Computed values

PBE+D2 predicts that CdSnAs$_{2}$ (space group R$\bar{3}$m) has a N(E) within ~0.2 eV of E$_{F}$ of 0.532 states/eV per atom, a mean Fermi speed of 7.916 10⁵ m/s and a relative energy E$_{rel}$ (reference: I$\bar{4}$2d structure) of 7.30 meV per atom.

r²SCAN+rVV10 predicts that NbSn2S6 (space group P-3m1) has a N(E) within ~0.2 eV of E$_{F}$ of 0.264 states/eV per atom.

AM05 gives CuO (space group P4$_{2}$/mmc) (uniaxial [110] strain of -1%) a N(E) within ~0.2 eV of E$_{F}$ of 0.549 states/eV per atom, a mean Fermi speed of 3.026 10⁵ m/s, an E$_{strained}$ − E$_{unstrained}$ of 0.009 meV per atom and a stress along the uniaxial loading direction (positive for tension) of -0.070 GPa.

vdW-DF-cx predicts that SnSeTe (space group P-3m1) (on the lattice of WSeTe) has a N(E) within ~0.2 eV of E$_{F}$ of 0.583 states/eV per atom.

r²SCAN predicts that AgCuPdSn (space group R3m) (under 12 GPa) has a N(E) within ~0.2 eV of E$_{F}$ of 0.293 states/eV per atom.

PBE gives AuCuV2Se4 (space group P-6m2) a N(E) within ~0.2 eV of E$_{F}$ of 0.511 states/eV per atom.

rSCAN gives SnGe$_{7}$ (space group Cm) a N(E) within ~0.2 eV of E$_{F}$ of 0.020 states/eV per atom.

vdW-DF-C09 gives orthorhombic NiGe a N(E) within ~0.2 eV of E$_{F}$ of 0.311 states/eV per atom.

LDA gives LiRhAl2 (space group Fm-3m) a N(E) within ~0.2 eV of E$_{F}$ of 0.373 states/eV per atom and a mean Fermi speed of 8.076 10⁵ m/s.

LDA predicts that Li2PbNAs (space group P4/mmm) has a N(E) within ~0.2 eV of E$_{F}$ of 0.498 states/eV per atom.

r²SCAN gives CaNi$_{2}$P$_{2}$ (space group I4/mmm) (uniaxial [001] strain of +3.6%) a N(E) within ~0.2 eV of E$_{F}$ of 0.450 states/eV per atom.

PBE predicts that FeCo$_{5}$ (space group P$\bar{3}$m1) has a N(E) within ~0.2 eV of E$_{F}$ of 1.095 states/eV per atom, a spin polarization near the Fermi level of -69.99 % and a largest local magnetic moment (spin contribution) of 2.463 μB.

PBEsol predicts that AlCu (space group C2/m) has a N(E) within ~0.2 eV of E$_{F}$ of 0.307 states/eV per atom and a mean Fermi speed of 9.636 10⁵ m/s.

LDA predicts that Li (space group P6$_{3}$/mmc) has a N(E) within ~0.2 eV of E$_{F}$ of 0.488 states/eV per atom and a mean Fermi speed of 7.471 10⁵ m/s.

LAK predicts that TiNiSb (space group F$\bar{4}$3m) has a N(E) within ~0.2 eV of E$_{F}$ of 0.919 states/eV per atom and a mean Fermi speed of 2.809 10⁵ m/s.

optB86b-vdW+U predicts that CrAsO$_{4}$ (space group I$\bar{4}$) (lattice fixed to that of AlAsO$_{4}$) has a N(E) within ~0.2 eV of E$_{F}$ of 0.684 states/eV per atom, a spin polarization near the Fermi level of 100 % and a largest local magnetic moment (spin contribution) of 2.986 μB.

LDA gives Zr$_{2}$CN (space group P4/mmm) (uniaxial [001] strain of +3%) a N(E) within ~0.2 eV of E$_{F}$ of 0.254 states/eV per atom, a mean Fermi speed of 7.956 10⁵ m/s, an E$_{strained}$ − E$_{unstrained}$ of 16.09 meV per atom and a stress along the uniaxial loading direction (positive for tension) of 13.69 GPa.

LDA gives HfTi$_{2}$N$_{2}$O (space group I4mm) a N(E) within ~0.2 eV of E$_{F}$ of 0.466 states/eV per atom.

PBE predicts that NiFe$_{2}$ (space group Fm$\bar{3}$m) has a N(E) within ~0.2 eV of E$_{F}$ of 1.111 states/eV per atom, a spin polarization near the Fermi level of -75.72 %, a largest local magnetic moment (spin contribution) of 2.818 μB, an elastic modulus C$_{11}$ of 158.6 GPa, an elastic modulus C$_{12}$ of 125.8 GPa and an elastic modulus C$_{44}$ of -7.00 GPa.

RPBE gives WHfO$_{4}$ (space group Cmmm) (lattice fixed to that of WTiO$_{4}$) a N(E) within ~0.2 eV of E$_{F}$ of 0.592 states/eV per atom.

LDA predicts that AuCuNiSn (space group Pmn21) has a N(E) within ~0.2 eV of E$_{F}$ of 0.464 states/eV per atom.

PBEsol gives TaNb$_{3}$C$_{4}$ (space group Pmmm) (lattice fixed to that of TaNb$_{3}$N$_{4}$) a N(E) within ~0.2 eV of E$_{F}$ of 0.323 states/eV per atom.

r²SCAN gives NbGe2Sb (space group R3m) a N(E) within ~0.2 eV of E$_{F}$ of 0.570 states/eV per atom and a mean Fermi speed of 3.350 10⁵ m/s.

revPBE+D3(BJ) gives CuO4I (space group I-42m) (remark: doubtful) a N(E) within ~0.2 eV of E$_{F}$ of 0.255 states/eV per atom.

WC predicts that CuAu$_{3}$ (space group Pm$\bar{3}$m) (remark: doubtful) has a N(E) within ~0.2 eV of E$_{F}$ of 0.248 states/eV per atom.

PBEsol predicts that CaRuO2Se (space group P4/mmm) has a N(E) within ~0.2 eV of E$_{F}$ of 0.549 states/eV per atom.

vdW-DF-cx predicts that WMoO6 (space group P4/mmm) (at 16 GPa) has a N(E) within ~0.2 eV of E$_{F}$ of 0.089 states/eV per atom.

PBE predicts that HfN (space group P6$_{3}$/mmc) (uniaxial strain ∥ [0001]: +2.4%, transverse dimensions constant) has a N(E) within ~0.2 eV of E$_{F}$ of 0.288 states/eV per atom, an E$_{strained}$ − E$_{unstrained}$ of 10.95 meV per atom and a stress along the uniaxial loading direction (positive for tension) of 12.30 GPa.

WC predicts that hcp Sn (space group P63/mmc) has a N(E) within ~0.2 eV of E$_{F}$ of 0.523 states/eV per atom.

LDA gives Si$_{2}$CGe (space group P3m1) (uniaxial strain ∥ [11$\bar{2}$0]: +2.4%, transverse dimensions constant) a N(E) within ~0.2 eV of E$_{F}$ of 0.165 states/eV per atom.

PBEsol predicts that VWCN (space group R3m) (uniaxial strain ∥ [0001]: +2%, transverse dimensions constant) has a N(E) within ~0.2 eV of E$_{F}$ of 0.430 states/eV per atom, a mean Fermi speed of 4.602 10⁵ m/s, an E$_{strained}$ − E$_{unstrained}$ of 4.615 meV per atom and a stress along the uniaxial loading direction (positive for tension) of 8.029 GPa.

PBEsol predicts that SnGePb$_{3}$ (space group Cm) has a N(E) within ~0.2 eV of E$_{F}$ of 0.232 states/eV per atom.